DFT results

BaNiSTe in Pmm2, No. 25; GGA-PBE; volume 26.4 Å³/atom
Bi2FeAlO6 in R3, -1% uniaxial strain along [0001]; GGA-PBE (remark: not the ground state); largest spin moment on one atom 4.133 μB
CaCd2P2 in P-3m1, No. 164, +2% biaxial strain in the (0001) plane; GGA-PBEsol; strain normal to the (0001) plane -1.369 %
AgNa3O2 in R-3m, No. 166; PBE+U+D3(BJ); computed band gap 1.36 eV